crystal	symmetry	method	calculated Eg [eV]	experiment
LiOH·H2O	C2/m, monoclinic	r2SCAN	5.5	-
Sc2O2Se	P6_3/mmc, hexagonal	an optimally tuned hybrid with spin-orbit coupling	2.6	-
TlOH	R-3m, rhombohedral	HSE06	0.7	-
Cu3Mn4IrO12	P1, triclinic	r2SCAN	0.1	-
TaTe4I	P-1, triclinic	HSE06	0.7	-
PdCl2	C2/m, monoclinic	HSE06	2.2	-
elpasolite Cs2NaYBr6	-	HSE06	5.5	-
KNbW2Se6	P-62m, hexagonal	HSE06	1.6	-
Cs2TlRuF6	Fm-3m, cubic	r2SCAN	0.8	-
MgMo2S4	P-1, triclinic	HSE06	1.3	-
2H-GaS	-	HSE06	2.6	band gap 2.5 eV
(NS2)(AsF6)	C2/m, monoclinic	r2SCAN+D4	2.7	-
TlCuZrS3	Cmcm, orthorhombic	HSE06	1.6	-
GaTe	R3m, rhombohedral	HSE06	1.0	GaTe (layered, C2/m): band gap 1.66 eV (300 K)
ordered CsIn0.5Ga0.5F3	Fm-3m, cubic	r2SCAN	4.2	-
TiP2S6	Fdd2	DD-r2SCANH	2.8	-